monoclinic ZrO2, La–Ta defect pair (La_Zr–Ta_Zr), charge -1, spin 1/2, about C1 symmetry, nucleus: Zr with 7 O at 2.05 to 2.27 Å, 3.41 Å from the atom with the most spin by r2SCAN on HSE06 geometries -> ∫(ρ↑ − ρ↓) dV over the atom's Voronoi cell 0.016 electrons
α-cristobalite SiO2(101) with a single-silanol surface concentration of 4.9 × 10¹⁴ cm⁻², reaction O-Zr(NMe2)3* + H2 → O-ZrH(NMe2)2* + HNMe2 (co-reactant's ligand exchange; following O-H* + Zr(NMe2)4 → O-Zr(NMe2)3* + HNMe2; the grafted Zr is bonded to one O and one OH of the surface), 1.63 nm² cell by HSE06-D3(BJ)//r2SCAN+rVV10 (remark: r2SCAN+rVV10 missed its lab check on barriers; the starting surface has a lower form) -> activation energy Ea measured from the adsorbed state 0.91 eV, TS energy relative to isolated reactants 0.80 eV, back-reaction barrier from the surface-bound products 0.60 eV, effective activation barrier E_eff (maximum height of any state above any preceding state, desorption included) 1.23 eV